Simulation summary

1. Ga3AlPAs3 (space group Pc), neutral As vacancy (next to 2 Al and 2 Ga), 32-atom cell, from the pure elements: DFT-PBEsol formation energy 2.26 eV
2. Br6 Cu2 Te1 (space group R-3, no. 148), neutral Br vacancy, 36-atom cell, from the pure elements: r2SCAN+D3(BJ) formation energy 1.75 eV
3. In3 Ni5 Rh1 Sn3 (space group Pmm2, no. 25), neutral Sn vacancy (next to 3 In, 4 Ni and 2 Rh), 24-atom cell, from the pure elements: SevenNet-l3i5 (machine-learned potential) formation energy 1.86 eV
4. C1 Ge7 Si5 Sn3 (space group Cm, no. 8), neutral Ge vacancy (site 1 of 7), 48-atom cell, from the pure elements: DFT-PBEsol formation energy 0.77 eV
5. Nb2Ru3Ni3Al4 (space group P1), neutral Nb-on-Ru antisite (site 1 of 3), 36-atom cell, from the pure elements: DFT-r2SCAN formation energy 1.16 eV
6. Al1 Cu2 Ni1 (space group I-4m2, no. 119), neutral Al antisite on the Ni site, 32-atom cell, from the pure elements: r2SCAN+rVV10 formation energy 0.41 eV
7. Mg2Zn4S3Se3 (space group Pm), neutral Se vacancy (site 2 of 3), 24-atom cell, from the pure elements: DFT-HSE06 formation energy 4.04 eV
8. Mo2 Nb2 S7 Se1 (space group Pm, no. 6), neutral S vacancy (site 6 of 7), 24-atom cell, from the pure elements: PET-OMAD-S (machine-learned potential) (remark: doubtful: it includes the strain energy of another functional's geometry) formation energy 3.26 eV
9. SrClBr (space group P4/nmm), neutral Br-on-Cl antisite, 24-atom cell, from the pure elements: DFT-PBEsol formation energy 0.46 eV
10. YSc2O4 (space group Cmcm), neutral O interstitial, 42-atom cell, from the pure elements: MACE-MPA-0 (machine-learned potential) formation energy -3.98 eV
11. Mo2 Se2 Ta1 Te4 (space group P3m1, no. 156), neutral Te vacancy (site 4 of 4), 36-atom cell, from the pure elements: PET-MAD-S 1.6 (machine-learned potential) (remark: doubtful: it includes the strain energy of another functional's geometry) formation energy 2.55 eV
12. C1 Hf1 Nb1 Sn1 (space group P-3m1, no. 164), neutral Hf vacancy, 32-atom cell, from the pure elements: TPSS (remark: doubtful: it includes the strain energy of another functional's geometry) formation energy 4.22 eV
13. Ag1 Si1 Sr1 (space group P6_3/mmc, no. 194), neutral C interstitial, 24-atom cell, from the pure elements: DFT-r2SCAN formation energy 2.19 eV
14. Ga7AlAs2Sb6 (space group Cm), neutral O interstitial, 32-atom cell, from the pure elements: MS-PBEl (remark: doubtful: it includes the strain energy of another functional's geometry) formation energy -1.78 eV
15. Al5 Ir1 Ti1 (space group P4/mmm, no. 123), neutral Ti antisite on the Al site (11-fold site), 28-atom cell, from the pure elements: MS-B86bl (remark: doubtful: it includes the strain energy of another functional's geometry) formation energy 0.17 eV
16. Hg1 Se1 Te2 Zn2 (space group I-4m2, no. 119), neutral Te vacancy, 30-atom cell, from the pure elements: PET-OMAD-S (machine-learned potential) formation energy 1.36 eV
17. Ca1 Si3 Zn4 (space group P4/mmm, no. 123), neutral Zn antisite on the Si site (5-fold site), 32-atom cell, from the pure elements: DFT-HSE06 (remark: doubtful: it includes the strain energy of another functional's geometry) formation energy 0.08 eV
18. K2 Pd1 Se2 (space group Immm, no. 71), neutral Se antisite on the Pd site, 35-atom cell, from the pure elements: r2SCAN+rVV10 formation energy 0.70 eV
19. Co1 La1 N3 (space group C2/m, no. 12), neutral N vacancy (site 1 of 3), 30-atom cell, from the pure elements: DFT-PBEsol formation energy 2.15 eV
20. Bi1 Cu2 In1 Se4 (space group I-42m, no. 121), neutral Se antisite on the Bi site, 32-atom cell, from the pure elements: DFT-HSE06 (remark: doubtful: it includes the strain energy of another functional's geometry) formation energy 2.10 eV
21. As3 Ge2 Se1 Y6 (space group P-1, no. 2), neutral B interstitial, 36-atom cell, from the pure elements: DFT-r2SCAN formation energy 0.35 eV
22. Ga2 Sc5 Si1 (space group Fmmm, no. 69), neutral Ga antisite on the Si site, 32-atom cell, from the pure elements: DFT-PBEsol (remark: doubtful: it relaxed to a cell whose proportions differ from the given one's by over 8%) formation energy 0.46 eV
23. Al4 Ga1 In1 Sb6 (space group P1, no. 1), neutral Al vacancy (site 4 of 4), 24-atom cell, from the pure elements: PET-OMat-S (machine-learned potential) formation energy 2.24 eV
24. Al4 Ni5 Zr1 (space group P4/mmm, no. 123), neutral Zr vacancy, 40-atom cell, from the pure elements: PET-OMat-S (machine-learned potential) formation energy 2.40 eV